Task: estimate the r2SCAN result for V_O–H complex with a single H in a-InGaZnO4 (quenched at 270 K/ps) (charge +1, H coordinated to Ga at 1.58 Å, nearest-neighbour O of H at 2.78 Å) (remark: a learned potential made the glass; this method's wavenumbers just missed their lab check).
Answer: highest hydrogen mode frequency, harmonic 1825 cm-1 and H Bader charge -0.42 e

Task: estimate the transition-state theory on optB88-vdW//r²SCAN+rVV10 result for the reaction [C6H5N]H* + MoCp2H2 → [C6H5N]MoH(C5H5)2* + H2 (MoCp2H2 = bis(cyclopentadienyl)dihydridomolybdenum) at a full inhibitor layer of aniline (bound by aniline → C6H6N* + ½ H2; 4.5 per nm²), less one molecule per cell, on TiN(100) (clean surface) (A = 1.78 nm², P = 10 Pa) (remark: not checked against measurements; a higher saddle may lie on the way; a spectator ligand has slipped on or left its metal; an unconfirmed saddle; with estimated vibrations).
Answer: kB T² d ln k/dT for the reaction from the adsorbed state at 250 °C 3.50 eV, log10 k_fwd (k_fwd in s⁻¹, adsorbed reactant) at 250 °C -21.4 and log10 of the reactive uptake coefficient at 250 °C -32.7

Q: What does LDA on r²SCAN+rVV10 geometries give for a free-standing (110) film of 8 cation layers cut from rutile (P42/mnm) SnO2 (bare) (remark: not checked against measurements)?
A: The E_surf (mean of both faces) is 1.37 J m⁻², the relative energy with respect to the bulk rutile phase (P42/mnm) is 229.2 meV per cation and the magnitude of the vacuum-level step across the film is 0.00 eV.

Task: estimate the B2GP-PLYP-D3(BJ)//ωB97X-D3(BJ) result for BF(OH2) → B(OH2) + F (gas phase) (remark: not checked against measurements; the neutral has a lower form).
Answer: ΔE_diss(0 K) 7.58 eV

Q: What does transition-state theory on RPBE with r²SCAN+rVV10's prefactor give for an isolated Cu adatom on Mo(110) whose top layer contains Pt at a fraction of 1/4 (remark: not checked against measurements; the added element's arrangement is assumed; the prefactor is assumed, and may be tenfold off)?
A: The site-exchange rate per path with a top-layer atom, 25 °C is 43 s⁻¹, the site-exchange rate per path with a top-layer atom, 100 °C is 6300 s⁻¹, the site-exchange rate per path with a top-layer atom, 250 °C is 1.9e+06 s⁻¹ and the site-exchange rate per path with a top-layer atom, 400 °C is 4.4e+07 s⁻¹.

Task: estimate the r2SCAN result for an O atom (bonded to 3 In and 1 Zn; 2.48 Å from the defect) at interstitial H (charge -1; as H on metal; nearest metals Ga at 1.8 Å, In at 2.0 Å, Zn at 2.4 Å, In at 2.5 Å and Ga at 2.8 Å) in amorphous In-Ga-Zn oxide (In:Ga:Zn = 3:2:1) (remark: not checked against measurements; a learned potential made the glass; usually not the lowest form at this charge; includes a lasting rearrangement of the glass; without the cell's charged background, about 0.2 eV higher per unit of positive charge; with the core hole its sign may differ).
Answer: initial-state oxygen 1s core-electron binding energy minus its mean value in the film without defects 0.14 eV and initial-state chemical shift of the O 1s XPS binding energy from the same atom's defect-free value -0.01 eV

Q: What does r2SCAN give for molybdenum impurity at the (11-21)[1-100] symmetric tilt boundary in hexagonal close-packed ruthenium (most favorable segregation site, 1 solute per 0.84 nm²)?
A: The shortest Mo–Ru interatomic distance involving the solute is 2.57 Å, the Bader charge of solute Mo is 0.85 e, the atomic magnetic moment of the Mo solute, Hirshfeld partitioning is 0.00 μ_B and the Voronoi volume VV of solute Mo is 13.9 Å³.

Q: What does r²SCAN+rVV10 give for a parallel bilayer of BN sliding from Ab Bc to Ab Ca stacking (at -2% biaxial strain, sites lettered from the bottom, anions in capitals) (remark: not checked against measurements)?
A: The interlayer shear strength is 282 MPa, the C11 (2D, monolayer) is 345.5 N/m and the C12 (2D, monolayer) is 91.6 N/m.